[r2SCAN + SOC] monoclinic Rh₃PtAg₃O₈ (space group C2/m): VB spin splitting = 0.00 meV, linear spin-splitting coefficient for holes = 0.00 eV Å, spin-orbit-induced spin splitting in the conduction band = 0.00 meV, SOC-induced spin-splitting parameter α (conduction band) = 0.00 eV Å
[HSE06] monoclinic V₂Ti₃N₄ (space group C2/m): calculated VBM–CBM gap = 0.00 eV
[r2SCAN] monoclinic Na₂OsO₇ (space group P2₁): effective mass mn* for electrons 14° away from [101] = 5.1 m_e, electron effective mass along b = 11 m_e, effective mass mn* for electrons 16° away from [101̄] = 33 m_e
[r2SCAN] orthorhombic MgTlRbF₆ (space group Imma): distance between the nearest magnesium and fluorine atoms = 1.89 Å, distance between the nearest thallium and fluorine atoms = 2.15 Å, distance between the nearest rubidium and fluorine atoms = 2.92 Å
[r2SCAN] monoclinic IrSr₂NaO₆ (space group P2₁/c): largest local spin moment inside an integration sphere = 0.74 μ_B, relative energy of the lowest-lying non-altermagnetic spin structure (lowest altermagnet taken as zero) = -23 meV per magnetic atom
[r2SCAN] BaZn3Al4 (space group P4/mmm): real part of the dielectric constant at a wavelength of 633 nm = 0.00, ε″(633 nm) = 29
[r2SCAN+rVV10] Cs2MnGaS4 (space group Fddd): Mn NQCC (absolute value) = 15.9 MHz, highest pure quadrupole resonance frequency of manganese = 4.74 MHz, electric field gradient Vzz at Ga = 3.18 ×10²¹ V/m², quadrupole asymmetry parameter for gallium = 0.34, Ga NQCC (absolute value) = 13.2 MHz, highest pure quadrupole resonance frequency of gallium = 6.71 MHz
[r2SCAN+U] Mg3FeAl12Si4O24(BO3)4 (space group Pm): electron occupation of the 3d subshell per iron atom = 6.2, VBM-referenced center of mass of the occupied Fe 3d partial DOS = -3.17 eV, electron occupation of the 3p subshell per aluminum atom = 0.7, VBM-referenced center of mass of the occupied Al 3p partial DOS = -6.09 eV, electron occupation of the 3p subshell per silicon atom = 0.9, VBM-referenced center of mass of the occupied Si 3p partial DOS = -6.25 eV